First-principles data

[DFT (r2SCAN)] CsHfVO5 (Pna21): electron self-trapping energy = 0.81 eV, depth of the electron polaron state below the conduction band minimum = 1.85 eV, electron self-trapping energy at a metal or metalloid site = 0.81 eV